First-principles data

[DFT (r2SCAN)] Zr6AlCrO2 (space group Amm2): near-Fermi-level density of states (DOS, window half-width ≈ 0.2 eV) = 0.692 states/eV per atom
[PBEsol+SOC] plutonium antimonide (PuSb) (space group Fm-3m): near-Fermi-level density of states (DOS, window half-width ≈ 0.2 eV) = 3.477 states/eV per atom, largest atomic spin magnetic moment = 4.631 μ_B, largest orbital moment magnitude on any atom = 3.016 μ_B, ΔE relative to Pm-3m = -32.43 meV/atom [experiment: ordered moment 0.75 μB (NaCl type, for Pu, ferromagnetic phase)]
[OFR2] Li8Ge (space group I4/mmm): near-Fermi-level density of states (DOS, window half-width ≈ 0.2 eV) = 0.315 states/eV per atom
[sX-LDA] Cd2Al (space group Immm): near-Fermi-level density of states (DOS, window half-width ≈ 0.2 eV) = 0.303 states/eV per atom, average Fermi velocity = 13.45 10⁵ m/s
[HISS] UFe4Si4 (space group I4/m), (001) biaxial strain, ε = +2.4% (remark: not the ground state): near-Fermi-level density of states (DOS, window half-width ≈ 0.2 eV) = 0.234 states/eV per atom, spin polarisation in the vicinity of the Fermi level = -14.59 %, largest atomic spin magnetic moment = 2.515 μ_B
[AM05] NiAu3In (space group I4mm): near-Fermi-level density of states (DOS, window half-width ≈ 0.2 eV) = 0.578 states/eV per atom
[LAK] TiPt3Al5 (space group Imm2), +2% [100] uniaxial strain: near-Fermi-level density of states (DOS, window half-width ≈ 0.2 eV) = 0.523 states/eV per atom
[DFT (r2SCAN)] Hf2Ti2PdCu (space group Cmmm), -3.6% biaxial (001) strain at constant perpendicular cell length: near-Fermi-level density of states (DOS, window half-width ≈ 0.2 eV) = 0.573 states/eV per atom, E_strained − E_unstrained = 47.13 meV/atom, average of the two in-plane principal stresses (tension taken as positive) = -12.90 GPa
[DFT-LDA] ordered HfSSe0.5Te0.5 (space group Cm), at p = 2 GPa: near-Fermi-level density of states (DOS, window half-width ≈ 0.2 eV) = 0.100 states/eV per atom
[mTASK] rock-salt aluminum monophosphide: near-Fermi-level density of states (DOS, window half-width ≈ 0.2 eV) = 0.165 states/eV per atom, average Fermi velocity = 5.769 10⁵ m/s
[DFT (PBEsol)] Y2Ga2Ge2N (space group I4/mmm), lattice parameters set to Y2Sc2Ge2N values: near-Fermi-level density of states (DOS, window half-width ≈ 0.2 eV) = 0.386 states/eV per atom
[WC] Zr4N2SbS (space group P-6m2): near-Fermi-level density of states (DOS, window half-width ≈ 0.2 eV) = 0.367 states/eV per atom
[vdW-DF-cx] Pt7Cu (space group Fm-3m), at p = 2.5 GPa: near-Fermi-level density of states (DOS, window half-width ≈ 0.2 eV) = 1.220 states/eV per atom
[r2SCAN+rVV10] NbCr3Al2C2 (space group P3m1), -2% biaxial strain in the (0001) plane (remark: doubtful: the average over energy may be far from the value at the Fermi level itself, and can even change the other way): near-Fermi-level density of states (DOS, window half-width ≈ 0.2 eV) = 0.631 states/eV per atom
[DFT (PBEsol)] NbRu2Zn (space group Fm-3m): near-Fermi-level density of states (DOS, window half-width ≈ 0.2 eV) = 0.873 states/eV per atom, average Fermi velocity = 3.550 10⁵ m/s
[DFT (r2SCAN)] CaMn2P2 (space group P-3m1): near-Fermi-level density of states (DOS, window half-width ≈ 0.2 eV) = 0.622 states/eV per atom, spin polarisation in the vicinity of the Fermi level = -16.91 %, largest atomic spin magnetic moment = 2.971 μ_B